gaseous SiH3(CF3), name: (trifluoromethyl)silane by CCSD(T)//ωB97X-D3(BJ) (remark: the ion is at best metastable) -> adiabatic electron affinity -0.50 eV